First-principles data

An O atom (bonded to 2 Ga and 1 Zn; 1.92 Å from the defect) at interstitial H (charge +1; as a hydroxyl; nearest metals Ga at 2.4 Å, In at 2.7 Å, Ga at 2.8 Å, Zn at 2.9 Å and Ga at 2.9 Å) in underdense amorphous InGaZnO4 of density 5.53 g/cm³ was studied in r²SCAN (remark: such values missed their lab check; a learned potential made the glass; the sign means little, as η is near 1), where its ¹⁷O NMR quadrupolar coupling parameter C_Q equals -3.89 MHz and its EFG asymmetry parameter η equals 0.94.